Simulation summary

r2SCAN predicts that La2In2N3F3 (Pm) (remark: doubtful) has a directional harmonic mean hole mass ⟨1/mh*⟩⁻¹ of 2.485 m₀.
PBEsol predicts that PbCdTe2O6 (Pm) has a directional harmonic mean hole mass ⟨1/mh*⟩⁻¹ of 0.672 m₀.
PBE predicts that α-NaS ((0001) biaxial strain, ε∥ = +2%, ε⊥ = 0) has a directional harmonic mean hole mass ⟨1/mh*⟩⁻¹ of 1.084 m₀, an E_strained − E_unstrained of 3.142 meV/atom and a half-trace of the in-plane stress tensor (compression negative) of 1.296 GPa.
r2SCAN predicts that Ti3N2O3 (Cm) (ε_biax = -1% in the (010) plane) (remark: doubtful) has a directional harmonic mean hole mass ⟨1/mh*⟩⁻¹ of 1.308 m₀.